| Compound | Space group | Case | Functional | Remark | Result |
|---|---|---|---|---|---|
| wurtzite GaN | P63mc | F on N's site next to Zn on Ga's site, charge 0, spin 1/2, about C1 symmetry | PBEsol on HSE06 geometries | this charge is never the stable one | total spin population on the F atoms 0.12 electrons; total spin population on the Ga atoms 0.47 electrons; total spin population on the N atoms 0.39 electrons; total spin population on the Zn atoms 0.03 electrons |
| polar orthorhombic HfO2 | Pca21, orthorhombic | fluorine-on-oxygen substitution adjacent to a fluorine-on-oxygen substitution (FO–FO), charge -1, spin 1/2, on the O site with 3 Hf at a mean 2.10 Å and the O site with 4 Hf at a mean 2.18 Å, about C1 symmetry | DD-PBE0 on HSE06 geometries | this charge is never the stable one; the electron may be partly the host's own | total spin population on the F atoms 0.02 electrons; total spin population on the Hf atoms 0.69 electrons; total spin population on the O atoms 0.29 electrons |
| HfSiO4 | I41/amd, tetragonal | fluorine-on-oxygen substitution adjacent to a titanium-on-hafnium substitution (FO–TiHf), charge -1, spin 1, about Cs symmetry | DD-PBE0 on HSE06 geometries | - | total spin population on the F atoms 0.03 electrons; total spin population on the Hf atoms 0.02 electrons; total spin population on the O atoms 0.19 electrons; total spin population on the Si atoms 0.02 electrons; total spin population on the Ti atoms 1.74 electrons |
| cubic Y2O3 | Ia-3, cubic | fluorine-on-oxygen substitution adjacent to a zirconium-on-yttrium substitution (FO–ZrY), charge -1, spin 1/2, on the Y site with 6 O at a mean 2.28 Å, about C1 symmetry | r2SCAN on HSE06 geometries | - | total spin population on the F atoms 0.00 electrons; total spin population on the O atoms 0.37 electrons; total spin population on the Y atoms 0.62 electrons; total spin population on the Zr atoms 0.01 electrons |
| HfZrO4 | Pc | F on O's site next to W on Hf's site, polar orthorhombic phase, Hf and Zr in alternate (001) planes, charge 0, spin 3/2, on the O site with 2 Hf and 1 Zr at a mean 2.11 Å, about C1 symmetry | HSE06 hybrid DFT | - | total spin population on the F atoms 0.07 electrons; total spin population on the Hf atoms 0.03 electrons; total spin population on the O atoms 0.57 electrons; total spin population on the W atoms 2.20 electrons; total spin population on the Zr atoms 0.13 electrons |